Compound  Space group  Case  Functional  Defect's donor level by HSE06, below the conduction-band bottom [eV]  Defect's acceptor level by HSE06, above the valence-band top [eV]  Defect's deepest level by HSE06, from the nearer band edge [eV]
Y3BiS6  P21/m  W on Bi's site  the study of a defect in HSE06 (with r2SCAN's lattice and size correction)  1.17  1.84  1.17